{"formula": "(101) face of α-cristobalite (SiO2) bearing 4.9 single silanols (≡Si–OH) per square nanometre", "case": "reaction O-WF3(OH)2* + H2O → O-WF2(OH)3* + HF (co-reactant's ligand exchange; following O-H* + WF6 → O-WF5* + HF and then O-WF5* + H2O → O-WF4(OH)* + HF and then O-WF4(OH)* + H2O → O-WF3(OH)2* + HF; the grafted W is bonded to one O of the surface), 1.63 nm² cell", "xc": "transition-state theory on HSE06-D3(BJ)//r²SCAN+rVV10 with a ωB97M-V cluster correction", "remark": "r2SCAN+rVV10 missed its lab check on barriers; a higher saddle may lie on the way; the products lie above the transition state", "log10 of the reaction rate per free site (s⁻¹) from the gas phase at 1 Torr and 100 °C": -4.4, "log10 of the reaction rate per free site (s⁻¹) from the gas phase at 1 Torr and 200 °C": -3.1, "log10 of the reaction rate per free site (s⁻¹) from the gas phase at 1 Torr and 300 °C": -2.4, "log10 of the reaction rate per free site (s⁻¹) from the gas phase at 1 Torr and 400 °C": -1.8, "base-10 logarithm of the forward reaction rate constant (s⁻¹) from the adsorbed complex at 100 °C": -3.7, "base-10 logarithm of the forward reaction rate constant (s⁻¹) from the adsorbed complex at 200 °C": -0.4}
{"formula": "clean InN(0001)-2×2 with In adatoms", "case": "reaction PH3(g) → PH2* + H* (dissociative adsorption; PH2 goes to the In rest atom and H to the In adatom) at an adatom and the nearest rest atom (bare In and bare In), 1.30 nm² cell", "xc": "transition-state theory on RPBE//r²SCAN+rVV10", "remark": "r2SCAN+rVV10 missed its lab check on barriers; its electronic state is in doubt", "log10 of the reaction rate per free site in s⁻¹ from the gas at 1 Torr and 400 °C": -1.0, "log10 of the reaction rate per free site in s⁻¹ from the gas at 1 Torr and 550 °C": -0.3, "log10 of the reaction rate per free site in s⁻¹ from the gas at 1 Torr and 700 °C": 0.1}
{"formula": "slab of Ge(111) whose top-layer atoms are each capped with one H", "case": "etch step (*Ge)GeH2F + HCl(g) → *GeH + GeH2ClF(g) (HCl breaking the last Ge-Ge back bond), 1.25 nm² cell", "xc": "transition-state theory on HSE06-D3(BJ)//r²SCAN+rVV10 with a CCSD(T) cluster correction", "remark": "r2SCAN+rVV10 missed its lab check on barriers", "log10 of the reaction rate per free site in s⁻¹ from the gas phase at 1 Torr and 25 °C": -21.8, "log10 of the reaction rate per free site in s⁻¹ from the gas phase at 1 Torr and 250 °C": -11.3, "log10 of the reaction rate per free site in s⁻¹ from the gas phase at 1 Torr and 600 °C": -5.6, "log10 k (k in s⁻¹, reaction from the adsorbed state, 25 °C)": -17.0, "log10 k (k in s⁻¹, reaction from the adsorbed state, 250 °C)": -4.6, "log10 k (k in s⁻¹, reaction from the adsorbed state, 600 °C)": 2.0}
{"formula": "hydroxylated β-Ga2O3(010) with 5.8 terminal and 5.8 bridging OH/nm²", "case": "reaction O-GaEt2* + H2O2 → O-GaEt(OEt)* + H2O (oxidant's insertion; following O-H* + GaEt3 → O-GaEt2* + C2H6; the grafted Ga is bonded to one O and one OH of the surface), 1.37 nm² cell", "xc": "transition-state theory on rev-vdW-DF2//r²SCAN+rVV10", "remark": "not checked against measurements; a higher saddle may lie on the way; a lower path may exist; a structure isn't fully relaxed; the barrier may be largely the molecule's release from another site", "log10 of the reaction rate per free site in s⁻¹ from the gas at 1 Torr and 200 °C": 0.3, "log10 of the reaction rate per free site in s⁻¹ from the gas at 1 Torr and 300 °C": 0.5, "log10 of the reaction rate per free site in s⁻¹ from the gas at 1 Torr and 400 °C": 0.6, "log10 of the surface reaction rate constant in s⁻¹, starting from the adsorbed state, at 100 °C": -0.3, "log10 of the surface reaction rate constant in s⁻¹, starting from the adsorbed state, at 200 °C": 2.6, "log10 of the surface reaction rate constant in s⁻¹, starting from the adsorbed state, at 300 °C": 4.5}
{"formula": "2×1 reconstruction of the clean Ge(001) surface", "case": "reaction H2O(g) → OH* + H* (dissociative adsorption; OH goes to the Ge atom and H to the Sn atom) at the two atoms of one dimer (bare Ge and bare Sn), 2.56 nm² cell", "xc": "transition-state theory on rev-vdW-DF2//r²SCAN+rVV10", "remark": "r2SCAN+rVV10 missed its lab check on barriers", "log10 of the reaction rate per free site in s⁻¹ from the gas at 1 Torr and 300 °C": -3.3, "log10 of the reaction rate per free site in s⁻¹ from the gas at 1 Torr and 400 °C": -2.5, "log10 of the reaction rate per free site in s⁻¹ from the gas at 1 Torr and 500 °C": -1.8, "log10 of the surface reaction rate constant in s⁻¹, starting from the adsorbed state, at 300 °C": 2.9, "log10 of the surface reaction rate constant in s⁻¹, starting from the adsorbed state, at 400 °C": 4.3, "log10 of the surface reaction rate constant in s⁻¹, starting from the adsorbed state, at 500 °C": 5.3}
{"formula": "diamond(111), with one H on each top C atom", "case": "etch step (*C)3CH + HF(g) → (*C)3CF + H2(g) (HF replacing H), 0.88 nm² cell", "xc": "transition-state theory on RPBE//r²SCAN+rVV10", "remark": "r2SCAN+rVV10 missed its lab check on barriers", "log10 of the reaction rate per free site in s⁻¹ from the gas phase at 1 Torr and 25 °C": -51.0, "log10 of the reaction rate per free site in s⁻¹ from the gas phase at 1 Torr and 250 °C": -27.3, "log10 of the reaction rate per free site in s⁻¹ from the gas phase at 1 Torr and 600 °C": -14.5}
{"formula": "pristine GaP(110) surface", "case": "etch step CH2F2(g) → CH2F (on 1 P) + F (on 1 Ga) (CH2F2 breaking its C-F bond), 1.25 nm² cell", "xc": "transition-state theory on rev-vdW-DF2//r²SCAN+rVV10", "remark": "not checked against measurements", "log10 of the reaction rate per free site (s⁻¹) from the gas at 1 Torr and 25 °C": -8.2, "log10 of the reaction rate per free site (s⁻¹) from the gas at 1 Torr and 250 °C": -4.0, "log10 of the reaction rate per free site (s⁻¹) from the gas at 1 Torr and 600 °C": -1.6, "log10 of the surface reaction rate constant in s⁻¹ at 25 °C, from the adsorbed state": -1.9, "log10 of the surface reaction rate constant in s⁻¹ at 250 °C, from the adsorbed state": 4.0, "log10 of the surface reaction rate constant in s⁻¹ at 600 °C, from the adsorbed state": 7.1}
{"formula": "amorphous-phase HfF4", "case": "ligand transfer F* + SiBr4 → Br* + SiFBr3, which hands Br to a top Hf atom (originally bonded to 6 F), 1.39 nm² cell", "xc": "transition-state theory on RPBE//r²SCAN+rVV10", "remark": "r2SCAN+rVV10 missed its lab check on barriers; one site of one small amorphous model", "log10 of the reaction rate per free site (s⁻¹) from the gas at 1 Torr and 150 °C": -16.0, "log10 of the reaction rate per free site (s⁻¹) from the gas at 1 Torr and 250 °C": -13.1, "log10 of the reaction rate per free site (s⁻¹) from the gas at 1 Torr and 350 °C": -11.0}
{"formula": "pristine (10-10) facet of hexagonal wurtzite ZnO", "case": "etch step NF3(g) → F (on 1 Zn) + F (on 2 Zn) + NF (on 1 O), with the surface's Zn-O formed, and Zn-O parted (NF3 breaking its N-F bond), 1.34 nm² cell", "xc": "transition-state theory on RPBE//r²SCAN+rVV10", "remark": "not checked against measurements; a lower path may exist", "log10 of the reaction rate per free site in s⁻¹ from the gas phase at 1 Torr and 25 °C": -8.4, "log10 of the reaction rate per free site in s⁻¹ from the gas phase at 1 Torr and 250 °C": -3.9, "log10 of the reaction rate per free site in s⁻¹ from the gas phase at 1 Torr and 600 °C": -1.3}
{"formula": "amorphous Si3N4 with 4.3 F and 4.3 NH per nm²", "case": "etch step (*N)3SiF + Cl(g) → (*N)2SiClF + *N• (Cl• breaking the Si-N back bond, from the Si side), at a site with one Si that starts bonded to F at 1.58, N at 1.73, N at 1.77 and N at 1.80 Å, whose 1.80 Å bond breaks, 1.16 nm² cell", "xc": "transition-state theory on HSE06-D3(BJ)//r²SCAN+rVV10", "remark": "this method missed its lab check on barriers; a barrierless path may exist; a lower path may exist; for an etchant aimed at that atom, though a free one may go elsewhere; its edge-sharing tetrahedra may be unusually reactive; one patch of a glass that a learned potential made; one site of one small amorphous model; semilocal DFT tends to lower or remove radicals' barriers; the surface is metastable, as it has a lower form; without the halogen atom's spin-orbit coupling", "log10 of the reaction rate per free site in s⁻¹ from the gas phase at 1 Torr and 25 °C": 0.7, "log10 of the reaction rate per free site in s⁻¹ from the gas phase at 1 Torr and 250 °C": 2.3, "log10 of the reaction rate per free site in s⁻¹ from the gas phase at 1 Torr and 600 °C": 3.3}
{"formula": "surface-fluorinated bixbyite In2O3(111) (F coverage: 3.4 atoms/nm²)", "case": "ligand transfer F* + SiBr4 → Br* + SiFBr3, which hands Br to a top In atom (originally bonded to 3 O and 3 F), 1.78 nm² cell", "xc": "transition-state theory on ωB97M-V//r²SCAN+rVV10", "remark": "r2SCAN+rVV10 missed its lab check on barriers; a higher saddle may lie on the way; a lower path may exist; the barrier may be largely the molecule's release from another site", "log10 of the reaction rate per free site (s⁻¹) from the gas at 1 Torr and 150 °C": -1.7, "log10 of the reaction rate per free site (s⁻¹) from the gas at 1 Torr and 250 °C": -1.3, "log10 of the reaction rate per free site (s⁻¹) from the gas at 1 Torr and 350 °C": -0.9}
{"formula": "clean AlN(10-10)", "case": "etch step CF3I(g) → CF2 (on 1 Al) + F (on 1 Al) + I (on 1 Al), where the CF2 is held only through its F, with no bond from its C to the surface (CF3I breaking its C-I bond), 0.93 nm² cell", "xc": "transition-state theory on rev-vdW-DF2//r²SCAN+rVV10", "remark": "not checked against measurements", "log10 of the reaction rate per free site in s⁻¹ from the gas phase at 1 Torr and 250 °C": 2.5, "log10 of the reaction rate per free site in s⁻¹ from the gas phase at 1 Torr and 600 °C": 2.2, "log10 k (k in s⁻¹, reaction from the adsorbed state, 25 °C)": -2.9, "log10 k (k in s⁻¹, reaction from the adsorbed state, 250 °C)": 3.8, "log10 k (k in s⁻¹, reaction from the adsorbed state, 600 °C)": 7.3}
{"formula": "CoCl2(10-14) with one added CoCl2 unit", "case": "ligand transfer Cl* + HCOOH → HCOO* + HCl, which hands HCOO to the added Co atom (originally bonded to 4 Cl), 1.49 nm² cell", "xc": "transition-state theory on RPBE//r²SCAN+rVV10", "remark": "r2SCAN+rVV10 missed its lab check on barriers; a lower path may exist; the products lie above the transition state; the saddle may be that of another motion; this method's largest rise lies between other states", "log10 of the reaction rate per free site (s⁻¹) from the gas at 1 Torr and 250 °C": -2.4, "log10 of the reaction rate per free site (s⁻¹) from the gas at 1 Torr and 350 °C": -1.8, "log10 of the surface reaction rate constant in s⁻¹ at 150 °C, from the adsorbed state": 2.4, "log10 of the surface reaction rate constant in s⁻¹ at 250 °C, from the adsorbed state": 4.6, "log10 of the surface reaction rate constant in s⁻¹ at 350 °C, from the adsorbed state": 6.0}
{"formula": "LaF3 (0001)", "case": "ligand transfer F* + SiHCl3 → Cl* + SiHFCl2, which hands Cl to a top La atom (originally bonded to 9 F), 1.33 nm² cell", "xc": "transition-state theory on r²SCAN+rVV10", "remark": "this method missed its lab check on barriers; a higher saddle may lie on the way; other bonds change too", "log10 of the reaction rate per free site (s⁻¹) from the gas at 1 Torr and 350 °C": 4.4, "log10 of the surface reaction rate constant in s⁻¹ at 150 °C, from the adsorbed state": 10.1, "log10 of the surface reaction rate constant in s⁻¹ at 250 °C, from the adsorbed state": 10.6, "log10 of the surface reaction rate constant in s⁻¹ at 350 °C, from the adsorbed state": 11.0}
{"formula": "fluorinated α-Al2O3(0001), with 15.3 F per nm²", "case": "ligand transfer F* + SiBr4 → Br* + SiFBr3, which hands Br to a top Al atom (originally bonded to 3 O and 3 F), 1.37 nm² cell", "xc": "transition-state theory on RPBE//r²SCAN+rVV10", "remark": "r2SCAN+rVV10 missed its lab check on barriers; a higher saddle may lie on the way; a surface atom is also pulled from its site", "log10 of the reaction rate per free site (s⁻¹) from the gas at 1 Torr and 150 °C": -31.7, "log10 of the reaction rate per free site (s⁻¹) from the gas at 1 Torr and 250 °C": -25.4, "log10 of the reaction rate per free site (s⁻¹) from the gas at 1 Torr and 350 °C": -21.1}
{"formula": "otherwise clean InAs(110)", "case": "reaction AsH3(g) + CH3* → AsH2* + CH4(g) (exchange with a surface group; the molecule's H atom bonds to the surface group's C atom, and the rest of the molecule stays on the surface) at a surface In atom, a neighbouring As bears H, 1.57 nm² cell", "xc": "transition-state theory on RPBE//r²SCAN+rVV10", "remark": "not checked against measurements", "log10 of the reaction rate per free site in s⁻¹ from the gas at 1 Torr and 400 °C": -5.8, "log10 of the reaction rate per free site in s⁻¹ from the gas at 1 Torr and 550 °C": -4.4, "log10 of the reaction rate per free site in s⁻¹ from the gas at 1 Torr and 700 °C": -3.4}
{"formula": "SnF4 (001)", "case": "ligand transfer F* + AlCl(CH3)2 → CH3* + AlFCl(CH3), which hands CH3 to a top Sn atom (originally bonded to 6 F), 1.65 nm² cell", "xc": "transition-state theory on HSE06-D3(BJ)//r²SCAN+rVV10", "remark": "r2SCAN+rVV10 missed its lab check on barriers; a higher saddle may lie on the way; the barrier may be largely the molecule's release from another site", "log10 of the reaction rate per free site (s⁻¹) from the gas at 1 Torr and 150 °C": -0.6, "log10 of the reaction rate per free site (s⁻¹) from the gas at 1 Torr and 250 °C": -0.7, "log10 of the reaction rate per free site (s⁻¹) from the gas at 1 Torr and 350 °C": -0.8, "log10 of the surface reaction rate constant in s⁻¹ at 150 °C, from the adsorbed state": 4.3, "log10 of the surface reaction rate constant in s⁻¹ at 250 °C, from the adsorbed state": 5.7, "log10 of the surface reaction rate constant in s⁻¹ at 350 °C, from the adsorbed state": 6.6}
{"formula": "amorphous Si2N2O surface with 1.7 NH2/nm², 3.4 OH/nm² and 3.4 NH/nm²", "case": "etch step (*O)2Si(OH)2 + H2O(g) → (*O)Si(OH)3 + *OH (H2O breaking the Si-O back bond; once the site has reacted with 1 H2O), at the Si that starts bonded to O at 1.60, O at 1.63, O at 1.63 and O at 1.63 Å, whose 1.60 Å bond breaks, 1.18 nm² cell", "xc": "transition-state theory on rev-vdW-DF2//r²SCAN+rVV10", "remark": "r2SCAN+rVV10 missed its lab check on barriers; its edge-sharing tetrahedra may be unusually reactive; one patch of a glass that a learned potential made; one site of one small amorphous model; the surface is metastable, as it has a lower form", "log10 of the reaction rate per free site in s⁻¹ from the gas phase at 1 Torr and 250 °C": -4.6, "log10 of the reaction rate per free site in s⁻¹ from the gas phase at 1 Torr and 600 °C": -2.1, "log10 k (k in s⁻¹, reaction from the adsorbed state, 25 °C)": -9.9, "log10 k (k in s⁻¹, reaction from the adsorbed state, 250 °C)": -0.5, "log10 k (k in s⁻¹, reaction from the adsorbed state, 600 °C)": 4.6}
{"formula": "ZnF2 (110)", "case": "ligand transfer F* + SiHCl(CH3)2 → H* + SiFCl(CH3)2, which hands H to a top Zn atom (originally bonded to 5 F), 1.65 nm² cell", "xc": "transition-state theory on HSE06-D3(BJ)//r²SCAN+rVV10", "remark": "r2SCAN+rVV10 missed its lab check on barriers; a lower path may exist; the barrier may be largely the molecule's release from another site", "log10 of the reaction rate per free site (s⁻¹) from the gas at 1 Torr and 150 °C": -4.2, "log10 of the reaction rate per free site (s⁻¹) from the gas at 1 Torr and 250 °C": -3.4, "log10 of the reaction rate per free site (s⁻¹) from the gas at 1 Torr and 350 °C": -2.8, "log10 of the surface reaction rate constant in s⁻¹ at 150 °C, from the adsorbed state": -4.0, "log10 of the surface reaction rate constant in s⁻¹ at 250 °C, from the adsorbed state": -1.0, "log10 of the surface reaction rate constant in s⁻¹ at 350 °C, from the adsorbed state": 1.1}
{"formula": "MgF2(110)", "case": "ligand transfer F* + SOCl2 → Cl* + SOFCl, which hands Cl to a top Mg atom (originally bonded to 5 F), 1.58 nm² cell", "xc": "transition-state theory on ωB97M-V//r²SCAN+rVV10", "remark": "r2SCAN+rVV10 missed its lab check on barriers; a lower path may exist; the products lie above the transition state", "log10 of the reaction rate per free site (s⁻¹) from the gas at 1 Torr and 250 °C": -0.4, "log10 of the reaction rate per free site (s⁻¹) from the gas at 1 Torr and 350 °C": -0.2, "log10 of the surface reaction rate constant in s⁻¹ at 150 °C, from the adsorbed state": -1.2, "log10 of the surface reaction rate constant in s⁻¹ at 250 °C, from the adsorbed state": 1.5, "log10 of the surface reaction rate constant in s⁻¹ at 350 °C, from the adsorbed state": 3.3}
{"formula": "NH-terminated TiN(111) with NH at every N site of the next layer", "case": "reaction N-H* + SiCl4 → N-SiCl3* + HCl (first ligand exchange), 0.93 nm² cell", "xc": "transition-state theory on r²SCAN+rVV10", "remark": "this method missed its lab check on barriers; a higher saddle may lie on the way", "log10 of the reaction rate per free site in s⁻¹ from the gas at 1 Torr and 100 °C": -9.0, "log10 of the reaction rate per free site in s⁻¹ from the gas at 1 Torr and 200 °C": -6.9, "log10 of the reaction rate per free site in s⁻¹ from the gas at 1 Torr and 300 °C": -5.5, "log10 of the reaction rate per free site in s⁻¹ from the gas at 1 Torr and 400 °C": -4.5, "log10 of the surface reaction rate constant in s⁻¹, starting from the adsorbed state, at 100 °C": -2.8, "log10 of the surface reaction rate constant in s⁻¹, starting from the adsorbed state, at 200 °C": 0.2}
{"formula": "4H-SiC(11-20) (rest of the surface covered with H)", "case": "reaction SiCl3CH3(g) → SiCl2CH3* + Cl* (dissociative adsorption; SiCl2CH3 goes to the C atom and Cl to the Si atom) at two bonded surface atoms (bare Si and bare C), 1.07 nm² cell", "xc": "transition-state theory on HSE06-D3(BJ)//r²SCAN+rVV10 with a ωB97M-V cluster correction", "remark": "r2SCAN+rVV10 missed its lab check on barriers", "log10 of the reaction rate per free site (s⁻¹) from the gas phase at 1 Torr and 1100 °C": 1.1, "log10 of the reaction rate per free site (s⁻¹) from the gas phase at 1 Torr and 1350 °C": 1.1, "log10 of the reaction rate per free site (s⁻¹) from the gas phase at 1 Torr and 1600 °C": 1.1, "base-10 logarithm of the forward reaction rate constant (s⁻¹) from the adsorbed complex at 1100 °C": 9.6, "base-10 logarithm of the forward reaction rate constant (s⁻¹) from the adsorbed complex at 1350 °C": 9.9, "base-10 logarithm of the forward reaction rate constant (s⁻¹) from the adsorbed complex at 1600 °C": 10.1}
{"formula": "GaN(10-10) with Ga-NH2 and N-H surface groups, one on each top Ga and N atom", "case": "reaction NH2* + N2H4 → NHNH2* + NH3 (surface group's replacement), 0.99 nm² cell", "xc": "transition-state theory on r²SCAN+rVV10", "remark": "not checked against measurements; a lower path may exist", "log10 of the reaction rate per free site in s⁻¹ from the gas at 1 Torr and 100 °C": -15.2, "log10 of the reaction rate per free site in s⁻¹ from the gas at 1 Torr and 200 °C": -11.8, "log10 of the reaction rate per free site in s⁻¹ from the gas at 1 Torr and 300 °C": -9.5, "log10 of the reaction rate per free site in s⁻¹ from the gas at 1 Torr and 400 °C": -7.9, "log10 of the surface reaction rate constant in s⁻¹, starting from the adsorbed state, at 100 °C": -10.8, "log10 of the surface reaction rate constant in s⁻¹, starting from the adsorbed state, at 200 °C": -5.9}
{"formula": "bare (001) surface of monoclinic ZrO2", "case": "etch step NF3(g) → F (on 2 Zr) + NF2 (near the surface, with no covalent bond to it) (NF3 breaking its N-F bond), 1.07 nm² cell", "xc": "transition-state theory on RPBE//r²SCAN+rVV10", "remark": "not checked against measurements; the surface is metastable, as it has a lower form", "log10 of the reaction rate per free site (s⁻¹) from the gas at 1 Torr and 25 °C": -6.1, "log10 of the reaction rate per free site (s⁻¹) from the gas at 1 Torr and 250 °C": -2.6, "log10 of the reaction rate per free site (s⁻¹) from the gas at 1 Torr and 600 °C": -0.5}